Formula & Case & Theory & Remark & Maximum cross-section σ$_{max}$ of the 1st of 3 O K-edge absorption peaks [Mb] & Cross section at the 2nd of 3 maxima in the O K-edge NEXAFS [Mb] & O K-edge NEXAFS cross section at the 3rd of 3 maxima [Mb] \\
\hline
a-InGaZnO$_{4}$ model prepared by cooling at 3 K/ps & O atom (neighbours Zn at 1.84 Å (which has 4 O), Ga at 1.88 Å (5 O), In at 2.14 Å (6 O); 2.32 Å from the defect) at an O vacancy (charge 0; the missing O was bonded to 1 In, 1 Ga and 2 Zn; nearest metals Ga at 1.6 Å, Zn at 1.9 Å, Zn at 2.5 Å, In at 2.5 Å and Ga at 3.5 Å), convolved with a 1 eV broadening function, energies calibrated on the observed peak of ZnO & r²SCAN with half a core hole & not checked against measurements; a learned potential made the glass & 1.00 & 0.76 & 0.81 \\